DFT results

Zr3CN2 [P-6m2], neutral C interstitial, 36-atom cell by BEEF-vdW => density of states within about 0.4 eV of the Fermi level 0.280 states/eV per atom
Cu4TiHf2Si4 [C2/m], neutral Ti_Cu, 33 atoms per supercell by r2SCAN meta-GGA => density of states within about 0.4 eV of the Fermi level 0.418 states/eV per atom
SnGe2 [I41/amd], Al substituting for Sn, 1 in 10 by N12 => density of states within about 0.4 eV of the Fermi level 0.164 states/eV per atom
ScBaO3 [Pm-3m], Hf_Sc, 1 out of 8 by GGA-PBEsol => density of states within about 0.4 eV of the Fermi level 0.923 states/eV per atom